r2SCAN with HSE06 band edges gives N at the O position in Bi2(SeO3)2(SeO4) (space group C2/c, No. 15) (Wyck. 8f, x/a = 0.21, y/b = 0.4, z/c = 0.02) a PL band width W(300 K) for electron capture by the 0 state of 0.66 eV.
r2SCAN with HSE06 band edges gives O vacancy in Ba2SrTeO6 (space group R-3) (remark: further charges may be stable) a no-phonon line energy for electron trapping by the defect in charge state +2 of 2.74 eV, a reorganization energy for electron capture by the q = +2 defect of 2.04 eV, an average vibrational quantum for electron capture by a centre of charge +2 of 43 meV, a Huang–Rhys factor S (lower bound, electron capture, q = +2) of 47.4 and a classical nonradiative multiphonon (NMP) barrier for electron capture in charge state +2 of 0.06 eV.